[optB88-vdW//rev-vdW-DF2] bromine loss from adsorbed SiBr3 (SiBr3* → SiBr2* + Br*) on the Si/Ti-terminated C54-TiSi2(131) slab with bulk axes a < b < c (remark: the same calculation in rev-vdW-DF2 missed its lab check; a reactant or product has no intact minimum; further bonds break past the saddle): activation energy (Ea) relative to the adsorbed reactant state = 0.04 eV
[RPBE//rev-vdW-DF2] H-elimination step SiH2N(C(CH3)(NCH3))(CH3)(ad) → SiHN(C(CH3)(NCH3))(CH3)(ad) + H(ad) on Co(0001): activation energy (Ea) relative to the adsorbed reactant state = 0.57 eV
[optB88-vdW//rev-vdW-DF2] the reaction SiHN(C(CH3)(NCH(CH3)2))(CH(CH3)2)* → SiN(C(CH3)(NCH(CH3)2))(CH(CH3)2)* + H* on Ni-terminated δ-Ni2Si(100) (axes b < a < c) (remark: the same calculation in rev-vdW-DF2 missed its lab check; the surface itself rearranges): activation energy (Ea) relative to the adsorbed reactant state = 0.00 eV
[r²SCAN+rVV10//rev-vdW-DF2] elementary step SiH3SiHSiH3* → SiH3SiH* + SiH3* on Si-terminated IrSi(011) (b < a < c setting) (remark: the same calculation in rev-vdW-DF2 missed its lab check; an adsorbate has partly split): activation energy (Ea) relative to the adsorbed reactant state = 0.32 eV